formula, space group, system, method, remark, result
ZrRh5Al4, -, "(101) slab, approximately 9 Å thick, indexed in the ordered unit cell, with Mg on the outermost Al sites", DFT-PBEsol, -, D(E) averaged from about 0.2 eV below to about 0.2 eV above E_F 0.480 states/eV per atom
Nb2Rh, I4/mcm, "(101) surface, 6.0 Å film", DFT (r2SCAN), -, D(E) averaged from about 0.2 eV below to about 0.2 eV above E_F 0.990 states/eV per atom
TiAuAl, -, "(11-20) slab, ~11 Å thick, outermost Al replaced by Ga", HISS, -, D(E) averaged from about 0.2 eV below to about 0.2 eV above E_F 0.285 states/eV per atom; spin polarisation of the electronic states near the Fermi level -16.78 %; maximum site-projected spin moment 1.420 μ_B
RuNi2Ga3, "P4/mmm, tetragonal", -, r2SCAN+rVV10, -, D(E) averaged from about 0.2 eV below to about 0.2 eV above E_F 0.349 states/eV per atom
La2AsSe (110), "P4/mmm, tetragonal", 12.1 Å thick, DFT (r2SCAN), doubtful, D(E) averaged from about 0.2 eV below to about 0.2 eV above E_F 0.328 states/eV per atom
Ru2CoCuAl2 (101), "P4/mmm, tetragonal", 8.3 Å thick, HISS, -, D(E) averaged from about 0.2 eV below to about 0.2 eV above E_F 0.478 states/eV per atom
Nb2RuTe4, -, "(110) slab, thickness ≈ 11 Å, indices referred to the ordered cell", DFT (r2SCAN), -, D(E) averaged from about 0.2 eV below to about 0.2 eV above E_F 0.290 states/eV per atom
TaAuAg, P4/nmm, -, vdW-DF3-opt2, -, D(E) averaged from about 0.2 eV below to about 0.2 eV above E_F 0.356 states/eV per atom
Co2Ni3Al2, C2/m, -, AM05, -, D(E) averaged from about 0.2 eV below to about 0.2 eV above E_F 0.933 states/eV per atom; spin polarisation of the electronic states near the Fermi level -37.94 %; maximum site-projected spin moment 1.254 μ_B
RuIr, P-3m1, "(10-10) surface, 4.7 Å film", DFT (r2SCAN), -, D(E) averaged from about 0.2 eV below to about 0.2 eV above E_F 1.019 states/eV per atom
TaMoN2, "P-3m1, trigonal", -, r2SCAN-L, -, D(E) averaged from about 0.2 eV below to about 0.2 eV above E_F 0.411 states/eV per atom; ⟨v_F⟩ 5.914 10⁵ m/s
Ti2PtAgAl2, "P-6m2, hexagonal", -, DFT (LDA), -, D(E) averaged from about 0.2 eV below to about 0.2 eV above E_F 0.846 states/eV per atom
MoRu2Al (110), "P4/mmm, tetragonal", 8.4 Å thick, DFT (r2SCAN), -, D(E) averaged from about 0.2 eV below to about 0.2 eV above E_F 0.740 states/eV per atom
NbMo4SSe9, "Cm, monoclinic", "2D sheet, 2-layer-thick film", DFT (LDA), -, D(E) averaged from about 0.2 eV below to about 0.2 eV above E_F 0.376 states/eV per atom
Hf2Ta3VC6 (100), "C2/m, monoclinic", 9.4 Å thick, hybrid DFT (HSE06), -, D(E) averaged from about 0.2 eV below to about 0.2 eV above E_F 0.298 states/eV per atom
CoAgAl2 (100), "I-4m2, tetragonal", 5.5 Å thick, r2SCAN+rVV10, -, D(E) averaged from about 0.2 eV below to about 0.2 eV above E_F 0.645 states/eV per atom